Computed values

Al4 Nb1 Ta3 [I4/mmm] was studied in DFT-PBE, where its density equals 9.181 g/cm³, its mean distance to the nearest neighbour equals 2.832 Å, its lattice constant a equals 4.005 Å, its lattice constant c equals 16.77 Å and its mean distance from the Al site to its 13 nearest neighbours equals 2.964 Å.
Within DFT-PBEsol, AuAlO2 [R-3m] is found to have a density of 9.601 g/cm³, a mean distance to the nearest neighbour of 1.966 Å, a lattice constant a of 2.898 Å, a lattice constant c of 18.26 Å and a mean distance from the Al site to its 6 nearest neighbours of 1.922 Å.
Within DFT-r2SCAN, Ni3 Ru1 Si4 [Pm] is found to have a density of 6.563 g/cm³, a mean distance to the nearest neighbour of 2.305 Å, a lattice constant a of 5.390 Å, a lattice constant b of 3.055 Å, a lattice constant c of 5.985 Å and a β of the conventional cell of 90.13 °.
Co1 Fe1 Mn2 [Fm$\bar{3}$m] was studied in DFT-PBEsol, where its density equals 8.595 g/cm³, its mean distance to the nearest neighbour equals 2.416 Å, its lattice constant a equals 5.579 Å and its mean distance from the Mn site to its 8 nearest neighbours equals 2.416 Å.
C3 Cr2 N3 Zr4 [P4mm] (spins alternating (100) planes) was studied in DFT-PBE, where its density equals 6.505 g/cm³ and its mean distance to the nearest neighbour equals 2.134 Å.
rock-salt HfC [Fm-3m] (-1% biaxial strain in the (001) plane) was studied in DFT-PBEsol, where its density equals 13.17 g/cm³, its mean distance to the nearest neighbour equals 2.279 Å, its shortest distance from Hf to its first shell of neighbours equals 2.279 Å, its longest distance from Hf to its first shell of neighbours equals 2.312 Å and its strain normal to the (001) plane equals 0.398 %. Measurements on unstrained HfC (fcc, Fm-3m) find a density of 12.76 g/cm³.
CdCu3SnSiO8 [R3m] was studied in DFT-PBEsol, where its density equals 6.120 g/cm³, its mean distance to the nearest neighbour equals 1.863 Å, its lattice constant a equals 5.772 Å, its lattice constant c equals 16.30 Å and its mean distance from the Cu site to its 6 nearest neighbours equals 2.159 Å.
KScTi2O6 [I-42m] was studied in DFT-PBEsol, where its density equals 4.227 g/cm³, its mean distance to the nearest neighbour equals 2.036 Å, its lattice constant a equals 5.278 Å, its lattice constant c equals 7.779 Å and its mean distance from the Sc site to its 12 nearest neighbours equals 2.680 Å.
Sn3STe2 [I4/mmm] was studied in DFT-PBEsol, where its density equals 6.202 g/cm³, its mean distance to the nearest neighbour equals 2.953 Å, its lattice constant a equals 4.341 Å, its lattice constant c equals 18.28 Å and its mean distance from the Sn site to its first shell of neighbours equals 3.020 Å.
Hf1 S8 Zr3 [R$\bar{3}$m] was studied in DFT-PBEsol, where its density equals 5.339 g/cm³, its mean distance to the nearest neighbour equals 2.533 Å, its lattice constant a equals 4.693 Å, its lattice constant c equals 34.66 Å and its mean distance from the S site to its 4 nearest neighbours equals 2.683 Å.
As2 B3 Ga3 N4 [P$\bar{6}$m2] was studied in rev-vdW-DF2, where its density equals 3.854 g/cm³, its mean distance to the nearest neighbour equals 1.915 Å, its lattice constant a equals 3.317 Å, its lattice constant c equals 20.23 Å and its mean distance from the As site to its 3 nearest neighbours equals 1.915 Å.
Ge1 Hf1 O8 Si1 W1 [Imm2] was studied in DFT-PBEsol, where its density equals 8.026 g/cm³, its mean distance to the nearest neighbour equals 1.854 Å, its lattice constant a equals 6.456 Å, its lattice constant b equals 6.546 Å, its lattice constant c equals 5.787 Å and its mean distance from the W site to its 6 nearest neighbours equals 2.013 Å.